Rh(CH3CH(CH2)CH3)F adsorbed on Al/Rh-terminated RhAl(110) by rev-vdW-DF2 => sum of net atomic Bader charges over the adsorbate -1.40 e, adsorption-induced work function change at a coverage of one adsorbate per 1.01 nm² -0.55 eV, harmonic ν_max of the adsorbate 2997 cm^-1
Mo(CH3NCH2)(N(CH3)2) adsorbed on Si-terminated hexagonal MoSi2(10-11) by rev-vdW-DF2 => sum of net atomic Bader charges over the adsorbate -0.22 e, adsorption-induced work function change at a coverage of one adsorbate per 1.07 nm² -1.24 eV, harmonic ν_max of the adsorbate 3064 cm^-1
cyclo[C(CHCH2)CHCHCHCHCH] adsorbed on Ru(0001) precovered with 2.0 CN per nm², 1.02 nm² cell by rev-vdW-DF2 => sum of net atomic Bader charges over the adsorbate -0.47 e, work function shift upon adsorption -1.17 eV, harmonic ν_max of the adsorbate 3071 cm^-1
CO2* on O-precovered Mo(110), 10.7 O nm⁻², 1.12 nm² cell by rev-vdW-DF2 (remark: the layer has a lower arrangement that the search missed) => sum of net atomic Bader charges over the adsorbate -0.92 e, work function shift upon adsorption 0.45 eV, harmonic ν_max of the adsorbate 1621 cm^-1
TiBr4 on α-quartz SiO2(0001) with 9.7 geminal silanols per nm², coverage 0.70 per nm², intact by r2SCAN+rVV10 => adsorbate charge state from Bader charge analysis (net charge, electron gain negative) 0.01 e, ΔE_vac on adsorption 0.30 eV
CH2C(C)OH_ads on copper (111) by rev-vdW-DF2 => sum of net atomic Bader charges over the adsorbate -0.47 e, adsorption-induced work function change at a coverage of one adsorbate per 0.9 nm² 0.08 eV, harmonic ν_max of the adsorbate 3523 cm^-1
AlMe2(OiPr) adsorbed on β-Si3N4(0001) with 6.0 NH2 and 6.0 NH per nm², coverage 0.67 per nm², intact by r2SCAN+rVV10 => adsorbate charge state from Bader charge analysis (net charge, electron gain negative) -0.01 e, ΔE_vac on adsorption 0.78 eV
CCH2CH2CCCHCHC_ads on iridium (111) by rev-vdW-DF2 => sum of net atomic Bader charges over the adsorbate -0.73 e, adsorption-induced work function change at a coverage of one adsorbate per 1.03 nm² -1.23 eV, harmonic ν_max of the adsorbate 3092 cm^-1
H2O adsorbed on hydroxylated MgO(111), with 13.1 bridging OH per nm², coverage 1.09 per nm², intact by r2SCAN+rVV10 => adsorbate charge state from Bader charge analysis (net charge, electron gain negative) -0.05 e, ΔE_vac on adsorption 0.47 eV
BF3 on unpassivated, bare Ta(110), coverage 0.81 per nm², intact by r2SCAN+rVV10 => adsorbate charge state from Bader charge analysis (net charge, electron gain negative) -1.10 e, Δφ upon adsorption -0.08 eV
Zr(NEtMe)4 adsorbed on TiN(111), with a full layer of O in the places of the next N, coverage 0.68 per nm², intact by r2SCAN+rVV10 (remark: an idealized termination; a bond of the surface opens) => adsorbate charge state from Bader charge analysis (net charge, electron gain negative) 0.31 e, Δφ upon adsorption -2.15 eV
CHOH adsorbate on the Al/Ni-terminated NiAl(110) facet by rev-vdW-DF2 => sum of net atomic Bader charges over the adsorbate -1.12 e, adsorption-induced work function change at a coverage of one adsorbate per 0.94 nm² -0.39 eV, harmonic ν_max of the adsorbate 3515 cm^-1